Simulation summary

Compound, Symmetry, System, measured, Functional, Remark, Result
VGaF₆, R3̄, -, -, DFT-PBEsol, -, elastic constant C44 58.98 GPa; largest spin moment on one atom 1.616 μB; Poisson's ratio (Hill average) 0.077; longitudinal speed of sound in a polycrystal 4.632 km/s; transverse speed of sound in a polycrystal 3.136 km/s; elastic Debye temperature 442.8 K
CaYIrRh₃, R3m, shear strain of +3.6% between the [0001] and [11̄00] directions, -, HSEsol, -, calculated band gap 0.00 eV
TaPt, P4/mmm, -, -, SevenNet-l3i5 (machine-learned potential), -, bulk modulus 230 GPa
In2Al3P4As, Imm2, -, -, PET-OMat-S+D3(BJ) (machine-learned potential), -, shear modulus (Hill average) 38.49 GPa; Young's modulus (Hill average) 98.66 GPa; Poisson's ratio (Hill average) 0.282; Vickers hardness (empirical estimate) 5.812 GPa; longitudinal speed of sound in a polycrystal 5.819 km/s; transverse speed of sound in a polycrystal 3.208 km/s
Hf₂SnSe₄Te₂, P3m1, in the unit cell of Hf₂TiSe₄Te₂, -, r2SCAN+D3(BJ), without LO-TO splitting, highest zone-center phonon frequency 239 cm-1
CsInBiH, P3m1, -, -, DFT-r2SCAN, doubtful: the gap is so narrow that the bands may be inverted, mean electron effective mass 0.03 m_e
NbWSiC3, P3m1, -0.8% biaxial strain in the (10-10) plane, -, DFT-r2SCAN, -, "density of states within about 0.2 eV of the Fermi level 0.395 states/eV per atom; energy relative to the unstrained cell 2.288 meV/atom; mean in-plane stress, positive in tension -3.737 GPa"
VSeTe, P3m1, -, -, PBEsol+SOC, -, net magnetic moment 0.33 μB/atom
VPt, P4/mmm, -, -, HSE12s+SOC, -, calculated band gap 0.00 eV
PbSi₃CGe₃, Pmm2, under biaxial strain of +2.4% in the (100) plane, -, DFT-r2SCAN, without LO-TO splitting, highest zone-center phonon frequency 703 cm-1
ZrVRu₂, P4/mmm, -, -, optB86b-vdW, -, volume 15.3 Å³/atom
Ti₄Ru₃Al, Pmmm, -, -, DFT-HSE06, -, density of states within about 0.2 eV of the Fermi level 0.340 states/eV per atom
beryllium peroxide, Pa3̄, "+2% (001) biaxial strain, out-of-plane dimension fixed", -, B1WC, -, calculated band gap 5.94 eV
Cs₃H₂F, P3̄m1, -, -, AFQMC, -, cohesive energy 2.407 eV/atom
ordered Cd₀.₂₅Hg₀.₇₅Te₀.₇₅Se₀.₂₅, Cm, -, -, DFT-PBEsol, -, volume 32.9 Å³/atom
Nb₂TaMo₃, P2/m, -, -, DFT (LDA), -, density of states within about 0.2 eV of the Fermi level 0.653 states/eV per atom
CdS, P3121, -, -, DFT-PBEsol, -, lattice constant c 9.432 Å
Y₂Ag₂Ga, Cmmm, -, -, r2SCAN+rVV10, -, calculated band gap 0.00 eV
tetragonal platinous sulfide, -, shear strain of +1.5% between the [001] and [100] directions, unstrained PtS (P42/mmc): optical gap 0.8 eV (298 K), revM11, -, calculated band gap 6.63 eV
ordered SnS₀.₂₅Se₀.₅Te₀.₂₅, P4/mmm, -, -, DFT-PBEsol, without LO-TO splitting, highest zone-center phonon frequency 169 cm-1
YAsO₃, R3m, -, -, DFT-HSE06, -, volume 17.4 Å³/atom
Y₂ZnNiB₂N₂, P4̄m2, -, -, DFT-PBEsol, -, volume 11.6 Å³/atom
W₂Ru₃Ir₃, Amm2, -, -, DFT-r2SCAN, -, formation energy -0.29 eV/atom
Mg3HgS4, P-43m, -, -, PBEsol+D4, -, lowest optical phonon at the zone centre (negative if imaginary) 52.34 cm⁻¹; mean electronic relative permittivity 5.145; long-wavelength refractive index (mean over directions) 2.268; birefringence (extraordinary less ordinary index) 0.000